First-principles data

Tersoff (force field) predicts that Ge3Si (P-4m2) (-3% biaxial (100) strain at constant perpendicular cell length) (remark: without LO-TO splitting) has a highest zone-center phonon of 469 cm-1.